Simulation summary

With optB86b-vdW on r2SCAN geometries, we obtain for zinc diffusion by exchange with a vacancy in rhodium aluminide (RhAl) [Pm-3m] (Rh-site substitutional–vacancy pair, vacancy also on the Rh site) (remark: the same calculation in r2SCAN missed its lab check; an upper bound) an activation energy of diffusion at a fixed vacancy concentration of 3.18 eV.